Computed values

In₂GaAlO₆ (R3) (uniaxial strain ∥ [0001]: +2%, transverse dimensions constant) was studied in DFT-PBEsol, where its hole mass (harmonic mean over directions) equals 1.623 m_e, its energy relative to the unstrained cell equals 2.820 meV/atom and its uniaxial stress, positive in tension equals 4.789 GPa.

SnSiGe₂ (P4̄m2) (+2.4% axial strain in the [001] direction) was studied in DFT-HSE06, where its calculated band gap equals 0.4 eV.

Within MACE-MPA-0 (machine-learned potential), Cu₂ScGaO₄ (P3̄m1) is found to have a bulk modulus of 131 GPa.

aluminum orthotantalate (Pbcn) (-1% equibiaxial strain in (001)) was studied in DFT-PBEsol (remark: doubtful), where its hole mass (harmonic mean over directions) equals 0.953 m_e.

Within DFT-PBEsol, B-type Sc2O3 (C2/m) (+4.5% uniaxial strain along [001]) is found to have an energy relative to the unstrained cell of 18.65 meV/atom and a uniaxial stress, positive in tension of 11.58 GPa.

Pb₂CGe (R3m) was studied in DFT-PBE, where its density of states within about 0.2 eV of the Fermi level equals 0.269 states/eV per atom.

Cs2HgTe (Fm-3m) was studied in vdW-DF-C09, where its volume equals 40 Å³/atom.

CrI2 (P21) was studied in DFT (LDA) (remark: doubtful: the gap is so narrow that the bands may be crossed or inverted), where its calculated band gap equals 0.0 eV.